compound & symmetry & case & theory & remark & result \\
\hline
a-ZrO$_{2}$ between two TiN(001) contacts (5.2 extra O/nm²) & - & O atom (bonded to 1 Ti at 1.87 Å and 2 Zr at 2.12 to 2.22 Å; 2.8 Å from the defect's centre; 1.9 Å into the amorphous ZrO2 from the electrode's outer plane) at F on O's site (1.9 Å into the amorphous ZrO2 from the electrode's outer plane) in a stack & PBEsol ΔSCF on r2SCAN geometries & atoms' shifts narrowly missed their lab check; one small model of the interface & O 1s core-level shift (CLS) referenced to the same atom in the defect-free cell 0.12 eV; initial-state contribution to the O 1s core-level shift relative to the same atom without the defect 0.09 eV; screening part of the defect-induced O 1s core-level shift (same atom, with vs. without the defect) 0.03 eV \\
monoclinic InGaZnO$_{4}$ (indium gallium zinc oxide) & P2/m, no. 10 & $\mathrm{N_{O}}$–$\mathrm{N_{O}}$, Ga and Zn ordered in rows, charge +2, spin 1, on the O site with 2 Ga and 2 Zn at a mean 1.99 Å and the O site with 3 In and 1 Zn at a mean 2.12 Å, about C1 symmetry, nucleus: Zn with 3 O at 1.96 to 2.00 Å and 1 N at 2.08 Å, 2.83 Å from the atom with the most spin & HSE & the ground state is unsure & C$_{Q}$(⁶⁷Zn) 13.4 MHz; asymmetry of the EFG tensor 0.49; spin density integrated over the atom's Voronoi cell 0.051 electrons; integrated s spin density inside the atomic PAW sphere 0.014 electrons; integrated p spin density inside the atomic PAW sphere 0.020 electrons; N$_{d}$↑ − N$_{d}$↓ in the atom's PAW sphere 0.014 electrons \\
wurtzite BeO & P63mc & F on O's site, net spin 0 μB at charge +1 and 1 μB at charge 0 & HISS & one charge is never the lowest (negative U); from an extrapolated curve; such values missed their lab check & reorganisation energy λ for q = 0, starting at the q = +1 equilibrium geometry 2.46 eV; S$_{HR}$ in charge state 0, from the geometry of charge state +1 41 \\
chlorinated α-Al$_{2}$O$_{3}$(0001) with surface densities of 5.1 nm⁻² terminal Cl and 5.1 nm⁻² bridging OH & - & reaction O-H* + ZnEt2 → O-ZnEt* + C2H6 (first ligand exchange), 1.37 nm² cell & r2SCAN+rVV10 & this method missed its lab check on barriers; a lower path may exist & activation energy from the adsorbed state 0.65 eV; TS energy vs. separated reactants 0.26 eV; E$_{a}$,rev (from an intermediate) 2.39 eV; overall barrier height, largest energy difference between any state and a later, higher one, counting desorption 0.68 eV \\
amorphous oxide of Ga and Zn in the atomic ratio 1:2 & - & O atom (bonded to 1 Ga and 2 Zn; 2.83 Å from the defect) at interstitial H (charge +1; as a hydroxyl; nearest metals Ga at 2.4 Å, Zn at 2.4 Å, Zn at 2.5 Å, Zn at 2.9 Å and Zn at 3.0 Å) & LAK on r2SCAN geometries & such values missed their lab check; a learned potential made the glass; includes a lasting rearrangement of the glass & ¹⁷O quadrupole coupling constant (C_Q) 3.14 MHz \\
α-cristobalite SiO2(101) with 4.9 single silanols per nm² & - & band of the bend of CH bonded to two O (the lower in wavenumber of 2 such; one mode per cell) at the reacting site after the step O-HfCl3* + HCOOH → O-HfCl2(O2CH)* + HCl (earlier: HfCl4 binds at O-H and loses Cl as HCl), 1.6 nm² cell & rev-vdW-DF2 & such values missed their lab check in r2SCAN+rVV10; the product may have lower forms & harmonic normal-mode frequency 1014 1/cm \\
hydroxylated m-HfO$_{2}$($\bar{1}$11) surface with terminal OH, bridging OH and H$_{2}$O coverages of 2.3, 2.3 and 2.3 nm⁻² & - & Si atom (in C4H13N2Si; bonded to H and 2 N, and to O of the surface) of the adsorbed product of the step O-H* + SiH(NMe2)3 → O-SiH(NMe2)2* + HNMe2, coverage 0.76 per nm² & PBEsol ΔSCF on r2SCAN+rVV10 geometries & not checked against measurements; the product may have lower forms & Si 2p3/2 core-electron binding-energy shift relative to Si with H and 3 N neighbours in gas-phase SiH(NMe2)3 -0.23 eV \\
A-La$_{2}$O$_{3}$ & - & $\mathrm{C_{La}}$ defect, net spin 0 μB at charge +1 and 1 μB at charge 0 & HISS & one charge is never the lowest (negative U); this method missed its lab check & transition level ε(+/0) measured from the VBM 5.37 eV; transition level ε(+/0) measured down from the CBM 0.52 eV \\
Ru Σ7 (0001) twist GB (hcp) with Zn & - & most stable site, one solute atom per 1.33 nm² & r²SCAN & - & shortest Zn-Ru distance from the solute 2.58 Å; net atomic charge of the Zn solute (Bader) 0.30 e; atomic volume of the Zn solute (Voronoi) 14.4 Å³ \\
interstitial hydrogen near the interface between amorphous SiO$_{2}$ and monolayer MoS$_{2}$ & - & 0.4 Å into the monolayer MoS2 from interface 2, bonded to 1 O at charge +1, bonded to 1 S at charge -1 & TASK & one site in one model; includes a wider rearrangement of the stack; the same calculation in HSE06 missed its lab check & thermodynamic charge transition level ε(+1/-1) relative to the valence band maximum of monolayer MoS$_{2}$ 1.72 eV \\
gas-phase dissociation WO2(OtBu)2⁺ → WO2(OtBu) + OtBu⁺ (rearranged) & - & - & ωB97M-V//ωB97X-D3(BJ) & not checked against measurements & fragmentation energy at 0 K 1.00 eV \\
TiBr adsorbed on the (131) surface of C54-phase TiSi$_{2}$ with mixed Si/Ti termination (lattice parameters a < b < c) & - & - & rev-vdW-DF2 & this method missed its lab check & formation energy referenced to solid Ti and gas-phase HBr and H$_{2}$ -2.45 eV \\
cubic GaSb (gallium antimonide) & F$\bar{4}$3m, no. 216 & recoiling Ga atom, bonded to 4 Sb, 144-atom cell at 0 K, kicked along [-1 1 0.2], 43° from pointing at a bonded neighbour, on a line that passes 0.6 Å from the Ga atom 4.3 Å ahead & r2SCAN molecular dynamics & not checked against measurements & excess energy of the relaxed damaged cell over the undamaged cell following a recoil of 7.57 eV 4.07 eV; excess energy of the relaxed damaged cell over the undamaged cell following a recoil of 8.29 eV 4.07 eV \\
P63mc phase of ZnO incorporating 2.6×10²¹ Ta atoms per cm³ in place of 6.25% of its Zn atoms & - & periodic array of neutral dopants, at the undoped r2SCAN lattice, site symmetry 1, no spin-orbit coupling & HSE06 on r2SCAN geometries & not checked against measurements & calculated host E$_{g}$ without dopants 2.514 eV \\
Si(110) covered with hydrogen except at the reacting site & - & band of the rock of AsH2 bonded to Ge (mixed with the wag of AsH2 bonded to Ge; one mode per cell) at the reacting site after the step AsH3(g) → AsH2* + H* (at two bonded surface atoms (bare Ge and bare Ge)), 1.3 nm² cell & GGA-PBEsol & not checked against measurements; the product may have lower forms; rough, from few k-points & infrared intensity per cell, sum of the two in-plane polarizations 59 km/mol \\
wurtzite GaN & P6$_{3}$mc, no. 186 & $\mathrm{B_{i}}$ defect, charge +1, no free-carrier scattering, averaged over directions & HSE06 (partly with r2SCAN force constants) + T-matrix and Boltzmann transport & the same calculation in r2SCAN missed its lab check on dopants that give free carriers; the defect's scattering is probably a little low & lattice heat conductivity for 1 × 10¹⁷ defects per cubic centimetre at 300 K 238 W/(m K); κ$_{ph}$ (T = 300 K, n$_{def}$ = 1 × 10¹⁸ cm⁻³) 235 W/(m K); lattice thermal conductivity (LTC) with 1 × 10^19 defects/cm^3 at T = 300 K 210 W/(m K); κ$_{ph}$ (T = 300 K, N$_{def}$ = 1 × 10²⁰ cm⁻³) 126 W/(m K); phonon thermal conductivity at 300 K and a defect density of 1 × 10²¹ cm⁻³ 49.3 W/(m K) \\
cristobalite-like GeSe$_{2}$ & I$\bar{4}$2d, no. 122 & $\mathrm{Cu_{Ge}}$ defect & r2SCAN+rVV10 with HSE06 band edges & this method missed its lab check on levels & zero-phonon line energy E$_{ZPL}$ for capture of a hole by the defect with charge -2 1.29 eV; relaxation energy for hole capture in charge state -2 0.20 eV; classical energy barrier for hole capture by multiphonon emission at charge -2 1.46 eV \\
amorphous oxide of In and Ga in the atomic ratio 2:1 & - & In atom (neighbours O at 2.09, 2.09, 2.28, 2.31 and 2.40 Å; H at 1.89 Å; nearest metal Ga at 2.99 Å; 1.89 Å from the defect) at interstitial H (charge -1; as H on metal; nearest metals In at 1.9 Å, In at 2.0 Å, In at 2.3 Å, Ga at 3.2 Å and In at 3.3 Å) & LAK ΔSCF on r2SCAN geometries & not checked against measurements; a learned potential made the glass; usually not the lowest form at this charge; without the cell's charged background, about 0.2 eV higher per unit of positive charge & E$_{B}$(In 3d) − ⟨E$_{B}$(In 3d, defect-free film)⟩ 0.01 eV \\
bare RuO$_{2}$ film surface, (110) orientation & - & reaction WF6 → WF5* + F* (dissociative adsorption), 1.18 nm² cell & r2SCAN+rVV10 & not checked against measurements; r2SCAN+rVV10's magnetism here may be an artefact & adsorption energy before reaction, E(adsorbed) − E(separated) -1.49 eV; energy of the product relative to the separated reactants -1.89 eV; reaction energy at the most stable site found, from separated reactants to product -2.29 eV \\
gaseous VCl3(NiPr2) & - & name: trichloro(diisopropylamido)vanadium & binary-encounter-Bethe (BEB) theory on G0W0 levels//ωB97X-D3(BJ) & not checked against measurements & σ$_{ion}$ (total, electron impact, 70 eV) 33.1 Å²; σ$_{ion}$ (total, electron impact, 100 eV) 32.1 Å²; σ$_{ion}$ (total, electron impact, 200 eV) 25.4 Å²; σ$_{ion}$ (total, electron impact, 500 eV) 14.9 Å²; σ$_{ion}$ (total, electron impact, 1000 eV) 9.00 Å² \\
surface-hydroxylated anatase TiO$_{2}$(001) (4.7 OH_t/nm²) & - & surface Ti atom (bonded to 5 O, and to F of the adsorbate; 1.5 Å below the adsorbate-free surface's top heavy atom) beside reacted HF (split into F (on Ti) and H (on O)), coverage 0.78 per nm² & r2SCAN on r2SCAN+rVV10 geometries & the real surface's full reconstruction is left out; other products may be lower & Bader atomic charge q(Ti) in the electronic ground state 2.33 e; Bader charge on Ti in the core-hole state, including the charge of the hole 2.14 e \\
bare Mo(110) & - & surface Mo atom (bonded to 10 Mo, and to N of the adsorbate; 0.2 Å above the adsorbate-free surface's top heavy atom) beside intact adsorbed HfCp(NMe2)3, coverage 0.89 per nm² & r2SCAN on r2SCAN+rVV10 geometries & partly dissociated, with a bond stretched by over 18% & Bader atomic charge q(Mo) in the electronic ground state 0.21 e; Bader charge on Mo in the core-hole state, including the charge of the hole -0.25 e \\
glassy HfAl$_{2}$O$_{5}$ & - & one Ne atom & rev-vdW-DF2 on r2SCAN+rVV10 geometries & not checked against measurements; a learned potential made the glass; in some cells the top is approximate, as no saddle converged, or what the saddle joins is unconfirmed, or the barrier is only a lower bound for its path & median percolation barrier for permeation through 5 glass cells, each measured from the free gas 2.95 eV; median E$_{a}$ for diffusion (highest transition state on the easiest route through the glass vs. the most stable site, n = 5 cells) 2.24 eV \\
reaction Al(N(CH3)2)F2* → Al(N(CH3)2)F* + F* on Al-terminated D023-ZrAl3(110) & - & - & r2SCAN+rVV10//rev-vdW-DF2 & the same calculation in rev-vdW-DF2 missed its lab check & intrinsic activation energy of the surface step, from the adsorbed reactant 0.58 eV; transition-state energy referenced to the vapor-phase reactant -2.34 eV \\
hexagonal TaB$_{2}$ (tantalum boride) & P6/mmm, no. 191 & $\mathrm{Fe_{Ta}}$ defect & PBEsol on r2SCAN geometries & not checked against measurements & dissolution energy of Fe with elemental bulk Fe and Ta as reference states 1.20 eV \\
the aqueous equilibrium [RuBr(H2O)5]²⁺ + Br⁻ ⇌ [RuBr2(H2O)4]⁺ + H2O & - & - & LC-ωPBE-D3(BJ)/SMD//B3LYP-D4 with no outer waters & the same calculation in ωB97M-V/SMD missed its lab check; the method's mean absolute error on like measurements is 10.4 log units & lg K for complex formation at 25 °C 10.9 \\
reaction Al(CH3)3* → Al(CH3)2* + CH3* on Al-terminated RuAl(100) precovered with 1.9 chd per nm² & - & 1.61 nm² cell, chd: 1,3-cyclohexadiene & harmonic transition-state theory on optB88-vdW//rev-vdW-DF2 & the same calculation in rev-vdW-DF2 missed its lab check on clean surfaces' barriers; the program warned about an electronic state & log10 of the backward rate constant in site⁻¹ s⁻¹ at 300 °C and unit coverages 7.0 \\
clean Pt(111) single-crystal surface & - & ordered monolayer of the sulfonic acid C10H5F17O3S (R-SO3H → RSO3* + ½ H2, R = 1H,1H,2H,2H-perfluorodecyl), 2.5 molecules per nm², 1 per cell & optB88-vdW on rev-vdW-DF2 geometries & not checked against measurements; noisy by about 0.05 eV & bare-surface work function Φ$_{0}$ 6.00 eV \\
cubic OsSi (osmium silicide) & Pm$\bar{3}$m, no. 221 & free-standing 2.29 nm thick (110) film, 11 atomic layers & PBEsol on rescaled r2SCAN geometries & - & g(E$_{F}$), electronic density of states per atom at the Fermi level 0.301 states/(eV atom) \\
o-Hf$_{0.5}$Zr$_{0.5}$O$_{2}$(100)/a-SiO$_{2}$ heterostructure & - & O atom (bonded to 1 H at 0.98 Å, 1 Si at 1.67 Å and 1 Hf at 2.35 Å; bonded to the added H; 0.5 Å into the amorphous SiO2 from the interface) at an O vacancy with added 2 H (charge +4; 0.7 Å into the amorphous SiO2 from the interface) in a stack & PBEsol ΔSCF on HSE06 geometries & atoms' shifts narrowly missed their lab check; one small model of the interface; the alloy is an ordered stand-in; the passivant doesn't stay bonded at the defect & O 1s core-level shift (CLS) referenced to the same atom in the defect-free cell 2.97 eV; initial-state contribution to the O 1s core-level shift relative to the same atom without the defect 2.35 eV; screening part of the defect-induced O 1s core-level shift (same atom, with vs. without the defect) 0.62 eV \\
thermal ALD of NiAl on Al-terminated NiAl(100) from Ni(dmap)2, then Al(CH3)3 & - & doses: 10 Pa for 2 s then 100 Pa for 10 s, with 5 s purges, dmap: 1-dimethylamino-2-propoxide & a mean-field microkinetic model on r2SCAN+rVV10//rev-vdW-DF2 (worse than guessing on published processes) & this model missed its lab check; growth from the precursor alone may be false; the precursor already loosens a ligand as it lands; the model has no sink for the precursor's carbon, so any that stays limits growth; saturation is unsure, as dense layers rebuild the surface; no growth of NiAl, with solid C favoured; that may be false, as this functional puts deposition too far uphill; not yet steady & net GPC (Al, 100 °C) 0.0081 atoms/nm²; net GPC (Ni, 100 °C) 0.10 atoms/nm² \\
Ta_2 on NH-terminated TiN(111), NH filling every site of the next N layer & - & lowest form found, including any reaction with the surface & RPBE & the same calculation in r2SCAN+rVV10 missed its lab check; it reacts with the surface, and a lower structure may well be missing; an idealized termination & energy gain per atom on clustering of isolated adatoms (positive if clustering is favorable) 0.07 eV; formation energy per atom relative to the bulk metal -0.15 eV \\